With r2SCAN+rVV10, we obtain for Ti(NEt2)4 adsorbed on hydroxylated α-Al2O3(0001), with 15.3 bridging OH per nm² (not dissociated, surface concentration 0.73E14 cm-2) an adsorption-induced deformation energy of the surface of 0.02 eV, a deformation energy of the adsorbate of 0.14 eV, an interaction energy of the strained adsorbate and surface in the distortion/interaction analysis of -1.33 eV and an E_ads,nl (nonlocal dispersion part of the adsorption energy) of -0.92 eV.

Calculations on pyridine adsorbed on fluorinated monoclinic HfO2(001), with 7.6 bridging F per nm² (coverage 0.95 per nm², intact) with r2SCAN+rVV10 (remark: one of several forms of this termination; the surface is metastable, as it has a lower form) yield an adsorption-induced deformation energy of the surface of 0.30 eV, a deformation energy of the adsorbate of 0.02 eV, an interaction energy of the strained adsorbate and surface in the distortion/interaction analysis of -1.94 eV and an E_ads,nl (nonlocal dispersion part of the adsorption energy) of -0.38 eV.

With r2SCAN+rVV10, we obtain for Ti(OMe)4 adsorbed on bare NiAl(110) (coverage 1.08 per nm², intact) an adsorption-induced deformation energy of the surface of 0.40 eV, a deformation energy of the adsorbate of 2.93 eV, an interaction energy of the strained adsorbate and surface in the distortion/interaction analysis of -5.88 eV and an E_ads,nl (nonlocal dispersion part of the adsorption energy) of -0.76 eV.

With r2SCAN+rVV10, we obtain for butanal adsorbed on amorphous SiO2 with 4.1 F per nm² (not dissociated, surface concentration 0.69E14 cm-2) (remark: one small patch, and a learned potential made the glass; the surface is metastable, as it has a lower form; at best metastable, as a reacted form is lower in r2SCAN+rVV10) an adsorption-induced deformation energy of the surface of 0.08 eV, a deformation energy of the adsorbate of 0.01 eV, an interaction energy of the strained adsorbate and surface in the distortion/interaction analysis of -0.77 eV and an E_ads,nl (nonlocal dispersion part of the adsorption energy) of -0.43 eV.